r2SCAN+rVV10 run on C12H10Cd2N16 [P-1, no. 2] finished: elastic constant (C11) = 31.2 GPa, elastic constant (C12) = 11.3 GPa, elastic constant (C13) = 10.3 GPa, elastic constant (C22) = 25.4 GPa, elastic constant (C23) = 11.7 GPa, elastic constant (C33) = 36.1 GPa
r²SCAN run on Nb2RhAu2 [Immm] finished: reflectance (450 nm) = 54 %, reflectance (550 nm) = 55 %, reflectance (633 nm) = 55 %, reflectance (650 nm) = 57 %
r²SCAN run on Au5SrY4 [P4/mmm, no. 123] finished: calculated band gap = 0.00 eV
r²SCAN run on AlBS4Zn [I-4, no. 82] finished: quadrupole coupling size (Al) = 1.54 MHz, highest NQR line (Al) = 0.463 MHz, field gradient Vzz (B) = 0.00 ×10²¹ V/m², field gradient Vzz (S) = -11.0 ×10²¹ V/m², field gradient's asymmetry (S) = 0.72, quadrupole coupling size (S) = 18.4 MHz